Simulation summary

Q: What does SevenNet-0 (machine-learned potential) give for trigonal Zr2VCN2 (P-3m1)?
A: The ΔE_f is -1.14 eV per atom.